Computed values

## Y$_{2}$NiPt [P2$_{1}$/m, No. 11]
DFT-r2SCAN results
mean Bader basin volume (Y): 16.1 Å³
mean Bader basin volume (Ni): 23.6 Å³
mean Bader basin volume (Pt): 29.0 Å³